Q: What does LAK ΔSCF on r²SCAN geometries give for a Zr atom (bonded to 8 O at 2.07 to 2.50 Å; 4.0 Å from the defect's centre; 3.1 Å into the monoclinic ZrO2(010) from the electrode's outer plane) at C on O's site (0.8 Å outside the electrode's outer plane) in a stack of TiN(001)/m-ZrO2(010)/TiN(001) stack with 5.5 extra O atoms per nm² (remark: atoms' shifts narrowly missed their lab check; one small model of the interface; includes a wider rearrangement of the stack; atoms move off their sites; a final state screened by an electron from the metal, up to 1 eV under the poorly screened one; the oxide's binding energies are probably too high)?
A: The difference of the Zr 3d binding energy from that of gaseous ZrF4 (the solid's counted from the Fermi level, and the gas's from the vacuum level) is -8.71 eV.